gas-phase reaction AlH2I → AlH2 + I
functional: PBE0-D3(BJ)
Al-I bond length to the leaving ligand in the reactant: 2.473 Å
total Mayer-Wiberg bond order to the leaving ligand: 1.15
inverse compliance constant of the breaking bond: 170 N/m
q_Bader(LG), reactant (LG = leaving group): -0.76 e
unrelaxed electronic dissociation energy: 383 kJ/mol